fluorite cadmium(II) fluoride by PET-MAD-S 1.6 (machine-learned potential) -> energy relative to the P6222 structure -356.8 meV/atom